First-principles data

When HgGeF6 (space group P42/m) (carriers: electrons) is calculated with HSE06, the HSE06 electron effective mass along the lightest direction is 0.43 m0, the HSE06 conduction-band effective mass in the heavy-mass direction is 0.43 m0, the conduction-band DOS effective mass from HSE06 is 0.43 m0, the assured DOS mass md* for electrons from HSE06 is 0.43 m0, the electron Fermi-surface complexity factor calculated with the HSE06 hybrid functional is 1 and the assured HSE06 conduction-band complexity factor is 1.

When Zn4As8O7 (space group P3) (carriers: electrons) is calculated with HSE06, the HSE06 electron effective mass along the lightest direction is 0.23 m0, the assured DOS mass md* for electrons from HSE06 is 1.28 m0, the electron Fermi-surface complexity factor calculated with the HSE06 hybrid functional is 6.9, the assured HSE06 conduction-band complexity factor is 6.9, the smallest HSE06 direct gap between the first and second conduction bands near the band edge is 0.49 eV and the HSE06 minimum same-k energy spacing from the lowest conduction band to the next near the conduction band minimum (up to 5 eV) is 0.49 eV.

When CdIn3AsSe4 (space group R3m) (carriers: electrons) is calculated with HSE06, the HSE06 electron effective mass along the lightest direction is 0.16 m0, the HSE06 conduction-band effective mass in the heavy-mass direction is 0.17 m0, the assured DOS mass md* for electrons from HSE06 is 0.16 m0, the electron Fermi-surface complexity factor calculated with the HSE06 hybrid functional is 0.9, the assured HSE06 conduction-band complexity factor is 0.9 and the smallest HSE06 direct gap between the first and second conduction bands near the band edge is 1.51 eV.

We ran HSE06 on AsSe (space group P21/c) (carriers: electrons) and found that its HSE06 electron effective mass along the lightest direction is 0.20 m0, its HSE06 conduction-band effective mass in the heavy-mass direction is 0.69 m0, its assured DOS mass md* for electrons from HSE06 is 0.67 m0, its electron Fermi-surface complexity factor calculated with the HSE06 hybrid functional is 2.5, its assured HSE06 conduction-band complexity factor is 2.5 and its smallest HSE06 direct gap between the first and second conduction bands near the band edge is 0.71 eV.

We ran HSE06 on In2Se3 (space group Cm) (carriers: both) and found that its HSE06 electron effective mass along the lightest direction is 0.20 m0, its HSE06 conduction-band effective mass in the heavy-mass direction is 13.18 m0, its assured DOS mass md* for electrons from HSE06 is 0.49 m0, its electron Fermi-surface complexity factor calculated with the HSE06 hybrid functional is 1.3, its assured HSE06 conduction-band complexity factor is 1.3 and its smallest HSE06 direct gap between the first and second conduction bands near the band edge is 0.13 eV.

When Na2Li2Ca8BiSb3O4 (space group Pmmm) (carriers: both) is calculated with HSE06, the HSE06 electron effective mass along the lightest direction is 0.10 m0, the HSE06 conduction-band effective mass in the heavy-mass direction is 0.38 m0, the assured DOS mass md* for electrons from HSE06 is 0.22 m0, the electron Fermi-surface complexity factor calculated with the HSE06 hybrid functional is 1.2, the assured HSE06 conduction-band complexity factor is 1.2 and the smallest HSE06 direct gap between the first and second conduction bands near the band edge is 1.31 eV.

When Zn4InO5(NO3) (space group P21) (carriers: electrons) is calculated with HSE06, the HSE06 electron effective mass along the lightest direction is 0.37 m0, the HSE06 conduction-band effective mass in the heavy-mass direction is 19.48 m0, the conduction-band DOS effective mass from HSE06 is 0.77 m0, the assured DOS mass md* for electrons from HSE06 is 0.77 m0, the electron Fermi-surface complexity factor calculated with the HSE06 hybrid functional is 1.7 and the assured HSE06 conduction-band complexity factor is 1.7.

When HfTiS6 (space group P-1) (carriers: electrons) is calculated with HSE06, the HSE06 electron effective mass along the lightest direction is 0.35 m0, the HSE06 conduction-band effective mass in the heavy-mass direction is 4.66 m0, the assured DOS mass md* for electrons from HSE06 is 1.20 m0, the electron Fermi-surface complexity factor calculated with the HSE06 hybrid functional is 1.9, the assured HSE06 conduction-band complexity factor is 1.9 and the smallest HSE06 direct gap between the first and second conduction bands near the band edge is 0.43 eV.

When α-GeSe (space group Pnma) (carriers: electrons) is calculated with HSE06, the HSE06 electron effective mass along the lightest direction is 0.06 m0, the HSE06 conduction-band effective mass in the heavy-mass direction is 0.62 m0, the assured DOS mass md* for electrons from HSE06 is 0.15 m0, the electron Fermi-surface complexity factor calculated with the HSE06 hybrid functional is 1.6, the assured HSE06 conduction-band complexity factor is 1.6 and the smallest HSE06 direct gap between the first and second conduction bands near the band edge is 0.92 eV.

We ran HSE06 on LaBi2Te4I (space group P3m1) (carriers: electrons) and found that its HSE06 electron effective mass along the lightest direction is 0.17 m0, its HSE06 conduction-band effective mass in the heavy-mass direction is 1.05 m0, its assured DOS mass md* for electrons from HSE06 is 0.40 m0, its electron Fermi-surface complexity factor calculated with the HSE06 hybrid functional is 2.2, its assured HSE06 conduction-band complexity factor is 2.2 and its smallest HSE06 direct gap between the first and second conduction bands near the band edge is 0.07 eV.

When HfZrSe2S4 (space group Pm) (carriers: electrons) is calculated with HSE06, the HSE06 electron effective mass along the lightest direction is 0.32 m0, the HSE06 conduction-band effective mass in the heavy-mass direction is 16.34 m0, the assured DOS mass md* for electrons from HSE06 is 1.48 m0, the electron Fermi-surface complexity factor calculated with the HSE06 hybrid functional is 3.2, the assured HSE06 conduction-band complexity factor is 3.2 and the smallest HSE06 direct gap between the first and second conduction bands near the band edge is 0.02 eV.